Computed values

With rev-vdW-DF2, we obtain for benzene adsorbed on bare θ-TaN(0001), ending in Ta (coverage 1.12 per nm², intact) (remark: the surface is metastable, as it has a lower form) a shortest bond from adsorbate C to surface Ta of 2.36 angstrom.